adsorption structure of BCl₃ on bare, non-hydroxylated β-Si₃N₄(101̄0), coverage 0.76 per nm², reacted: split into BCl2 (on N) and Cl (on Si), 1 B-Cl bond opened / ωB97M-V//r²SCAN+rVV10 (remark: not checked against measurements; other products may be lower) / reactive adsorption energy from the gas (negative if exothermic) -4.72 eV
NO adsorbed on Cl-terminated Ge(100)-(2×1) with one Cl per dimer atom, coverage 0.78 per nm², reacted: its N on 2 Ge, inserted into a surface bond, and in the surface 1 Ge-Ge bond opened / ωB97M-V//r²SCAN+rVV10 (remark: not checked against measurements; other products may be lower) / reactive adsorption energy from the gas (negative if exothermic) -0.36 eV
bare m-HfO₂(1̄11) with adsorbed H₂Se, coverage 0.76 per nm², reacted: split into SeH (on Hf) and H (on O), 1 Se-H bond opened / rev-vdW-DF2//r²SCAN+rVV10 (remark: not checked against measurements; other products may be lower) / reactive adsorption energy from the gas (negative if exothermic) -1.68 eV